free-standing (101) slab of polar orthorhombic (Pca21) ZrO2 with 4 cation layers, polar axis ∥ c, H2O adsorbed on both sides (3 per side per 37 Å² cell), the positive side losing 1 H⁺ per cell to the negative side / HSE06 on r2SCAN+rVV10 geometries (remark: not checked against measurements) / surface energy per unit area (mean of both faces, relative to the crystal and free H2O at 0 K) 0.0 J/m^2 / energy above the monoclinic bulk (space group P21/c), with H2O referenced to the free molecule at 0 K 39.3 meV per cation / relative energy of the parent bulk polymorph, referenced to bulk monoclinic P21/c 62.7 meV per cation / E_ads(H2O) per cell vs. the bare slab (negative = favourable) -7.675 eV
free-standing (110) slab of polar orthorhombic (Pca21) Hf0.5Zr0.5O2 with 16 cation layers, polarization along the c axis, alternating Hf/Zr layers, bare surfaces / LDA on r2SCAN+rVV10 geometries (remark: not checked against measurements) / surface energy per unit area (mean of both faces) 1.8 J/m^2 / ΔE vs. bulk monoclinic (P21/c) 301.2 meV per cation / relative energy of the parent bulk polymorph, referenced to bulk monoclinic P21/c 43.9 meV per cation / abs(E_vac(top face) − E_vac(bottom face)) 0.01 eV
a free-standing (001) film of 3 cation layers cut from polar orthorhombic (Pca21) HfO2, polar axis c, with 1 × (F⁻ added on the positive face and O replaced by F on the negative face) per 26 Å² cell / r2SCAN+rVV10 (remark: not checked against measurements) / surface energy per unit area (mean of both faces, relative to the crystal and free HF and H2O at 0 K) 1.4 J/m^2 / E_form referenced to monoclinic P21/c bulk and free molecular HF and H2O at 0 K 783.1 meV per cation / relative energy of the parent bulk polymorph, referenced to bulk monoclinic P21/c 44.8 meV per cation / energy change relative to the clean slab per surface charge pair added, with HF uptake and H2O release (negative if favourable) -4.381 eV / vacuum level on the side the polarization points toward minus that on the opposite side -1.37 eV / IE shift vs. bare film (from bulk Ev, avg. of both faces) -0.08 eV